Calculations on rhombohedral InSbO₃ (R3m) with HSE06 yield a calculated band gap of 4.3 eV.
With HSE03, we obtain for the (110) cubic ZnAuPd₂ surface (Fm3̄m) (film thickness 11.0 Å) a calculated band gap of 0.0 eV.
With GAM, we obtain for the (010) orthorhombic SnAgScS₃ surface (Cmcm) (film thickness 13.7 Å) a calculated band gap of 1.1 eV.
With LDA, we obtain for Ca3N2 (R-3c) a calculated band gap of 0.8 eV. As measured, Ca3N2 (α, anti-bixbyite, Ia-3) has a band gap of 1.55 eV.
Calculations on a thin (001)-oriented layer of VNb₂C₂ (about 11 Å thick, orientation given in the ordered crystal's axes, with tantalum in place of the outermost vanadium) with PBEsol yield a calculated band gap of 0.0 eV.
Calculations on orthorhombic Ag₄Ti (Immm) with r2SCAN yield a calculated band gap of 0.0 eV.
Calculations on monoclinic ZrSrSbAsO₈ (Cm) with r²SCAN+rVV10 yield a calculated band gap of 3.5 eV.
Calculations on the (100) tetragonal ZrHfCN surface (I4̄m2) (film thickness 6.9 Å) with r²SCAN+SOC yield a calculated band gap of 0.0 eV.
With r2SCAN, we obtain for Ta5Nb4Pd (P4/mmm) a calculated band gap of 0.0 eV.
With WC, we obtain for the (001) tetragonal W₂Ti surface (I4/mmm) (film thickness 9.5 Å) a calculated band gap of 0.0 eV.
With HISS, we obtain for the (100) surface of K2PtSb2 (Cmcm) (13.8 Å film) (remark: doubtful: the cells may differ in a second way, such as a distortion that only some of them made, so their differences needn't come from the stated change) a calculated band gap of 1.3 eV.
Calculations on the (010) monoclinic HgCd₃S₃Se surface (Cm) (film thickness 6.3 Å) with vdW-DF2 yield a calculated band gap of 1.5 eV.
With r2SCAN, we obtain for the (100) surface of SrRhSn (P4/nmm) (6.7 Å film) a calculated band gap of 0.0 eV.
Calculations on the (110) cubic Ir₂FeMg surface (Fm3̄m) (film thickness 6.4 Å) with HSE06 yield a calculated band gap of 0.0 eV.
With HSE06, we obtain for the (010) orthorhombic Cu₂Pt₃Fe surface (Cmmm) (film thickness 5.8 Å) a calculated band gap of 0.0 eV.
With HSE06, we obtain for orthorhombic Zn₃BeSe₂S₂ (Cmm2) a calculated band gap of 3.2 eV.